Computed values

crystal  symmetry  system  theory  computed minimum vertical band gap [eV]
MgIn2GeO6  P-6m2  at 4 GPa  HSE06@PBE  2.021